We ran PBE+D3(BJ) on neutral silicon on the tin site in SnSi$_{5}$C$_{6}$ (space group P3m1, No. 156) (48-site supercell, all Δμ = 0 relative to the elemental phases) and found that its E$_{form}$ is -3.8 eV.